Simulation summary

## bare Pt(111), MoCl5 adsorbed, 1.07 nm² cell, gas at 10 Pa
transition-state theory on r²SCAN+rVV10 results
remark: includes a change of the surface's moments; its electronic state is in doubt
log10 of the equilibrium fractional coverage of the molecular (non-dissociated) precursor state at 250 °C, ignoring its reactions: 0.0

## amorphous SiBCN with 8% H (modelled as Si28B24N54C8H10), reaction Si-C + HF → Si-F + H-C of one molecule with one Si-C bond, at one 1.77 Å bond picked for a low product, with the attacked Si bonded to 2 N and 1 C, and the leaving C to 1 B and 2 Si at angles of 110° and 117° to the bond
r²SCAN+rVV10 results
remark: the glass is a bond-switching model; this glass's gap and easiest reactions may be those of defects; the molecule splits at another bond first; the attacked bond doesn't fully break
calculated supercell band gap at Γ in the product state: 2.52 eV

## added Cu atom in a-Ta3N5, defect charge +2, ensemble average over cells
PBEsol on r²SCAN geometries results
remark: not checked against measurements; a learned potential made the glass; charge or spin leaves the guest in some cells
effective migration barrier over 10 Å, measured from the lowest site: 1.53 eV

## Al(C2H5)3Cl(a) → Al(C2H5)2Cl(a) + C2H5(a), IrAl(110), Al/Ir termination
harmonic transition-state theory on rev-vdW-DF2 results
remark: this method missed its lab check on barriers; a bond is so stretched that an adsorbate may be little more than its pieces; the barrier may be far too high, as the path may not begin at the reactant's lowest pose; the path may not begin at the reactant's pose; no saddle was found on the path
log10(k_f/s⁻¹) at 200 °C: 9.6
log10(k_f/s⁻¹) at 300 °C: 10.4
log10(k_f/s⁻¹) at 400 °C: 11.0